Calculated properties

We ran r²SCAN+rVV10 on a one-monolayer-thick SnS nanosheet adopting the SnS structure type (at +4% biaxial strain, uniform polarization reversal at fixed lattice, s is the path length over all atoms) (remark: not checked against measurements) and found that its polar displacement of the metals along the armchair axis at s = 0.2 Å is 0.45 Å, its polar displacement of the metals along the armchair axis at s = 0.4 Å is 0.33 Å, its polar displacement of the metals along the armchair axis at s = 0.61 Å is 0.17 Å, its polar displacement of the metals along the armchair axis at s = 0.84 Å is 0.06 Å and its polar displacement of the metals along the armchair axis at s = 1.07 Å is 0.00 Å.